{"compound": "zincblende zinc telluride", "system": "carbon substituting for zinc, neutral", "method": "HSE06 (partly with r2SCAN force constants) + T-matrix and Boltzmann transport", "remark": "the same calculation in r2SCAN missed its lab check; from a small supercell, whose images affect the defect strongly", "critical defect density nc for a 10% loss of lattice thermal conductivity (LTC) at room temperature [cm^-3]": 8.2e+18, "critical defect density nc for a 50% loss of lattice thermal conductivity (LTC) at room temperature [cm^-3]": 1.1e+20}
{"compound": "silicon carbodiimide nitride (Si2CN4)", "space_group": "#41", "system": "silver substituting for silicon, with the pure elements as reservoirs", "method": "r2SCAN with HSE06 band edges", "remark": "not converged with the cell's size; not checked against measurements", "formation energy with the Fermi level at midgap [eV]": 7.66, "lowest-formation-energy charge state at midgap [e]": -2}
{"compound": "In vacancy in the interface region of Al2O3 on In-terminated InP(001)", "system": "6.5 Å into the InP from interface 1, the upper cation-terminated (001) face of InP against Al2O3, at a site bonded to 4 P", "method": "DFT-HSE06", "remark": "one site in one model; the defect moves or rebonds away from this site; not converged with the cell's size; this method missed its lab check; includes rebonding", "configuration-coordinate difference ΔQ between the +1 and -3 charge states [amu^½ Å]": 18.8}
{"compound": "amorphous SiO2 with one OH group to six Si (modelled as Si36O75H6)", "system": "one Cl2 molecule, at one cell's bottleneck, in a ring of 11 Si and 11 O atoms, centred 2.07 Å from the nearest atom of the undisturbed glass, closest contact Cl to O 2.68 Å, at the transition state", "method": "r2SCAN+rVV10", "remark": "the glass is a bond-switching model; counted from a lower form of the glass; a lower path may be missing", "ω_harm of the guest (highest mode, fixed host) [cm^-1]": 560, "2nd highest harmonic eigenfrequency of the guest with the glass immobilised [cm^-1]": 220, "3rd highest harmonic eigenfrequency of the guest with the glass immobilised [cm^-1]": 190, "ω_harm of the guest (4th highest mode, fixed host) [cm^-1]": 160, "ω_harm of the guest (5th highest mode, fixed host) [cm^-1]": 150}
{"compound": "α-cristobalite SiO2 (101) with silanol number αOH = 4.9 nm⁻² (single silanols)", "system": "C atom (in C6H18SbSi2Zn; bonded to 3 H and Si; one of 6 alike) of the adsorbed product of the step O-ZnCl* + Sb(SiMe3)3 → O-Zn(Sb(SiMe3)2)* + SiMe3Cl (earlier: ZnCl2 binds at O-H and loses Cl as HCl), coverage 0.61 per nm²", "method": "HSE06 ΔSCF on r2SCAN+rVV10 geometries", "remark": "not checked against measurements; the product may have lower forms; less sure, as electrons probably drifted into a level that the hole pulls down", "core-level C 1s binding-energy shift (relative to C bonded to 3 H and Si in gaseous Sb(SiMe3)3) [eV]": 0.08}
{"compound": "amorphous In-Ga-Zn oxide (In:Ga:Zn = 10:1:1)", "system": "In atom (bonded to 5 O; 3.66 Å from the defect) at interstitial H (charge +1; as a hydroxyl; nearest metals In at 2.6 Å, Ga at 2.7 Å, In at 2.7 Å, In at 3.3 Å and In at 3.4 Å)", "method": "HSE06 on r2SCAN geometries", "remark": "such values missed their lab check, which had only other elements; a learned potential made the glass; includes a lasting rearrangement of the glass", "¹¹⁵In NMR quadrupolar coupling parameter C_Q [MHz]": -145}
{"compound": "the transition state of the gas-phase ligand exchange Co(CH2CHCH2)(CO)3 + SiH2I2 → CoI(CO)3 + SiH2ICH2CHCH2", "system": "singlet path", "method": "ωB97X-D3(BJ)", "imaginary frequency magnitude [cm^-1]": 90, "length of the additional Co-Si bond between the two reactants [Å]": 2.98, "bond order (Mayer) of the additional Co···Si bonding interaction between the reactants": 0.12, "length of the additional Co-H bond between the two reactants [Å]": 2.04, "bond order (Mayer) of the additional Co···H bonding interaction between the reactants": 0.13, "Hirshfeld charge of the first reactant fragment [e]": 0.46}
{"compound": "clean MgO(100)", "system": "Cl atom (bonded to Ta, and to Mg of the surface; one of 4 alike) of intact adsorbed TaCl5, coverage 0.71 per nm²", "method": "r2SCAN ΔSCF on r2SCAN+rVV10 geometries", "remark": "its lab check passed, but had no case like this; a bond of the surface opens", "EB(Cl 2p3/2) (adsorbate-free surface E_vac = 0, calibrated to one experimental line) [eV]": 203.62}
{"compound": "CoCp(CO)2 adsorbed on bare NiSi(010), in the setting Pnma, whose b is the shortest axis", "system": "coverage 0.89 per nm², intact", "method": "rev-vdW-DF2", "remark": "not checked against measurements; may include a relaxation of the slab itself; partly dissociated, with a bond stretched by over 18%; the thin slab distorts; the surface is metastable, as it has a lower form", "adsorption energy E_ads (negative = exothermic) [eV]": -3.11}
{"compound": "the aqueous equilibrium [WO2(C2H4NO2)(C2H5NO2)(OH)] ⇌ [WO3(C2H4NO2)(C2H5NO2)]⁻ + H⁺", "system": "ligand, in any protonation state: glycinate", "method": "r2SCAN-D4/SMD//B3LYP-D4 with 12 explicit outer waters", "remark": "the same calculation in ωB97M-V/SMD missed its lab check; the method's mean absolute error on like measurements is 2.6 log units", "ionisation constant pKa at 25 °C": -1.3}
{"compound": "the reaction C2H4* → CH2CH* + H* on Rh(100)", "method": "harmonic transition-state theory on RPBE//rev-vdW-DF2", "log10(kf/s⁻¹) at 200 °C": 8.0, "log10(kf/s⁻¹) at 300 °C": 8.8, "log10(kf/s⁻¹) at 400 °C": 9.3, "log10 of the backward rate constant in site⁻¹ s⁻¹ at 300 °C and unit coverages": 8.0, "log10 of the fraction of gas-phase collisions with the surface that lead to reaction at 300 °C": -1.9}
{"compound": "NH-terminated TiN(111) (1 ML of NH on the sites of the next N layer)", "system": "F atom (in F5W; bonded to W; accepting 2 H bonds from N; one of 4 alike) of the adsorbed product of the step N-H* + WF6 → N-WF5* + HF, coverage 1.08 per nm²", "method": "PBEsol ΔSCF on r2SCAN+rVV10 geometries", "remark": "not checked against measurements; an idealized termination; the product may have lower forms", "F 1s binding energy shift relative to F bonded to W in gas-phase WF6 (work function of the adsorbate-free surface added) [eV]": -5.82}
{"compound": "amorphous In-Ga-Zn oxide (In:Ga:Zn = 3:1:1)", "system": "O atom (neighbours Ga at 1.93 Å (which has 5 O), In at 2.07 Å (6 O), In at 2.19 Å (6 O)), defect-free, quenched sample 7, 1 eV broadening, energy scale calibrated to ZnO's measured peak", "method": "r2SCAN with half a core hole", "remark": "such values missed their lab check; a learned potential made the glass", "leading-edge position of the O K-edge XAS at σ_abs = 0.25 Mb [eV]": 531.45, "centroid energy of the O K-edge absorption spectrum between 528 and 548 eV [eV]": 538.77, "E_peak (O K-edge XAS, peak 1 of 3) [eV]": 534.5, "O K-edge absorption peak energy (2nd of 3 peaks) [eV]": 536.8, "hν at O K-edge XAS peak 3 of 3 [eV]": 539.9}
{"compound": "β-silicon nitride", "system": "defect pair of phosphorus substituting for silicon and oxygen in an interstitial position, net spin 0 μB at charge +1 and 1 μB at charge 0, in a metastable form at charge 0", "method": "HISS", "remark": "the pair isn't bound at some charges; such values missed their lab check", "Eem^vert (e⁻ capture, initial q = +1) [eV]": 0.43, "vertical absorption energy for exciting an electron from the defect at charge 0 to the conduction band [eV]": 3.92, "vertical transition energy for radiative hole capture, initial charge state 0 [eV]": 2.70, "vertical optical transition energy for hole ionization at q = +1 [eV]": 6.20}
{"compound": "CH4 adsorbed on the clean IrO2(110) surface", "system": "coverage 0.83 per nm², intact", "method": "r2SCAN+rVV10", "remark": "the thin slab distorts", "deformation energy of the surface [eV]": 0.08, "ΔE_def of the adsorbate [eV]": 0.21, "adsorbate-surface interaction energy relative to the deformed fragments [eV]": -1.12, "non-local dispersion part of the adsorption energy [eV]": -0.20, "ZPE change on adsorption [eV]": 0.05, "top harmonic vibrational wavenumber of the adsorbate [cm^-1]": 3163}
{"compound": "4H-SiC(0001), with one OH on each top Si atom", "system": "band of the Si-O stretch of OH bonded to Si (the higher in wavenumber of 2 such; one mode per cell) at the reacting site before the step O-H* + HfCl4 → O-HfCl3* + HCl, 1.0 nm² cell", "method": "DFT-PBEsol", "remark": "not checked against measurements; an idealized termination; rough, from few k-points", "sum of the two in-plane components of the infrared intensity per cell [km/mol]": 37}